{"formula": "La2SnGe", "sg": "Pm", "xc": "BEEF-vdW", "calculated E_gap [eV]": 0.00}
{"formula": "zinc-blende aluminium phosphide", "sg": "F4̄3m, cubic", "case": "-0.8% biaxial strain in the (111) plane", "xc": "r²SCANh", "calculated E_gap [eV]": 2.35, "experiment": "unstrained AlP (F-43m): band gap 2.45 eV (300 K)"}
{"formula": "beta-MoSi2", "sg": "P6222", "xc": "r²SCAN+SOC", "calculated E_gap [eV]": 0.15}
{"formula": "trigonal MgZn₅Te₆", "sg": "P3m1, trigonal", "case": "+1.6% biaxial strain in the (10-10) plane", "xc": "GW (G₀W₀@PBEsol)", "calculated E_gap [eV]": 2.01}
{"formula": "Ti2Ag", "sg": "I4/mmm", "case": "+2% uniaxial strain along [100], other dimensions held", "xc": "r²SCAN", "calculated E_gap [eV]": 0.00}
{"formula": "cubic GaAl₆BN₈", "sg": "F4̄3m, cubic", "case": "at 4.5 GPa", "xc": "revTPSS", "calculated E_gap [eV]": 3.15}
{"formula": "monoclinic AcInSe₂", "sg": "P2₁/m, monoclinic", "case": "on the lattice of AcInTe2", "xc": "MN15-L", "calculated E_gap [eV]": 1.51}
{"formula": "Ga2SeS", "sg": "R3m", "xc": "LDA", "calculated E_gap [eV]": 0.94}
{"formula": "tetragonal Cu₂CdGeTe₄", "sg": "I4̄2m, tetragonal", "case": "+1.6% uniaxial strain along [001], other dimensions held", "xc": "r²SCAN", "remark": "doubtful: the gap is so narrow that the bands may be crossed or inverted", "calculated E_gap [eV]": 0.09}
{"formula": "monoclinic AlGa₂PO₇", "sg": "Cm, monoclinic", "xc": "r²SCAN", "calculated E_gap [eV]": 4.80}
{"formula": "tetragonal Ca₃LaFe₄C₄", "sg": "I4mm, tetragonal", "case": "-0.5% biaxial strain in the (100) plane", "xc": "HISS", "calculated E_gap [eV]": 0.00}
{"formula": "trigonal MgTlSbCl₆", "sg": "P312, trigonal", "xc": "RS-DDH", "calculated E_gap [eV]": 5.01}
{"formula": "cubic CoNi₃Si₈", "sg": "Pm3̄m, cubic", "case": "-1.5% uniaxial strain along [110]", "xc": "r²SCAN", "calculated E_gap [eV]": 0.00}
{"formula": "CaC2-type barium peroxide", "case": "+3.6% shear strain between [001] and [110]", "xc": "HSE", "calculated E_gap [eV]": 3.85}
{"formula": "TiCrC2", "sg": "R3m", "case": "on the lattice of TiMoC2", "xc": "HSE", "calculated E_gap [eV]": 0.00}
{"formula": "4Hb-tantalum(IV) sulfide", "sg": "P6₃/mmc, hexagonal", "case": "-1.5% biaxial strain in the (11-20) plane", "xc": "MS-B86bl", "calculated E_gap [eV]": 0.00}
{"formula": "trigonal GaAlNAs", "sg": "P3m1, trigonal", "case": "at 6 GPa", "xc": "LDA+SOC", "calculated E_gap [eV]": 0.00}
{"formula": "GaAlAs2", "sg": "Cm", "xc": "HISS", "calculated E_gap [eV]": 2.06}
{"formula": "tetragonal Pd₂Cu₂InSn", "sg": "I4mm, tetragonal", "case": "-0.8% biaxial strain in the (110) plane", "xc": "HSE", "calculated E_gap [eV]": 0.00}
{"formula": "tetragonal zinc tin phosphide", "sg": "P4̄m2, tetragonal", "case": "-2% biaxial strain in the (001) plane", "xc": "PBEsol+D3", "calculated E_gap [eV]": 0.55, "experiment": "unstrained ZnSnP2 (I-42d): band gap 1.66 eV"}
{"formula": "YAl3O6", "sg": "R-3", "xc": "HSE", "calculated E_gap [eV]": 6.86}
{"formula": "cubic ScTiFe₄", "sg": "F4̄3m, cubic", "xc": "HSE", "remark": "doubtful", "calculated E_gap [eV]": 0.00}
{"formula": "trigonal In₂GaN₃", "sg": "P3̄m1, trigonal", "case": "at 20 GPa", "xc": "GGA-PBEsol", "calculated E_gap [eV]": 0.90}
{"formula": "orthorhombic LaIrPt", "sg": "Imma, orthorhombic", "xc": "HSE", "calculated E_gap [eV]": 0.00}